Simulation summary

Formula & Space group & Method & Remark & Energy of mixing ΔE_mix (reference states: BaMgLa2O5 and BaMgBi2O5, both in space group Immm) [meV atom⁻¹] \\
\hline
orthorhombic BaBiLaMgO5 & Imm2, No. 44 & MACE-MPA-0 (machine-learned potential) & doubtful: the cell and its end members may not have kept one structure & 5.992 \\